compound, space group, method, result
Ge5S4Se(11-1) slab, C2/m, r2SCAN+rVV10, E_vac − E_VBM 4.63 eV
AlCo4Si3, R3, r²SCAN, bulk modulus B0 214 GPa